DFT results

crystal, symmetry, system, theory, remark, net spin magnetization integrated over the cell [Bohr magnetons], maximum spin magnetic moment on a single atom [Bohr magnetons]
Cd2HgZn3Se6, P3m1, "Sb_{Cd} center (site 2 of 2), dopant: Sb, 12.5%", B3LYP, doubtful, 0.500, 0.212